First-principles data

With r2SCAN+rVV10, we obtain for orthorhombic Fr₂LiAlBi₂ [Ibam] an enthalpy of formation of -0.51 eV per atom.
Calculations on tetragonal ScCd₂Sn [P4/mmm] with r2SCAN yield an enthalpy of formation of -0.36 eV per atom.
With r2SCAN, we obtain for tetragonal TaVMo [P4/nmm] an enthalpy of formation of -0.09 eV per atom.
With r2SCAN+rVV10, we obtain for Ti3IrTe8 [R-3m] an enthalpy of formation of -0.65 eV per atom.